First-principles data

At the AFQMC on cohesion (with the RPA's size correction) level, anti-Ruddlesden-Popper Ca4P2O shows an AFQMC atomization energy per atom of 4.27 eV atom⁻¹ and a fraction of the cohesive energy due to electron correlation of 35 %.